Computed values

crystal; case; theory; remark; shortest bond length F-Hf [Å]; longest bond length F-Hf [Å]
fluorinated monoclinic HfO2(-111), with 18.3 F per nm²; "surface F atom (bonded to 2 Hf; 1.4 Å below the adsorbate-free surface's top heavy atom) beside intact adsorbed Hf(NEtMe)4, coverage 0.76 per nm²"; r2SCAN+rVV10; "the surface is metastable, as it has a lower form; a bond of the surface opens"; 2.04; 2.16